compound & symmetry & method & result \\
\hline
MgCdZn₄S₆ & R3m, no. 160 & MACE-MPA-0 (machine-learned potential) & c44 20.64 GPa; Poisson's ratio from the Hill-averaged bulk and shear moduli 0.324; longitudinal wave speed cL in a polycrystal 5.061 km/s; aggregate shear-wave velocity VS 2.582 km/s; Debye characteristic temperature from elastic data 309.0 K \\
Sc₂GaAlO₆ & P-6m2, no. 187 & SevenNet-0 (machine-learned potential) & c44 110.7 GPa \\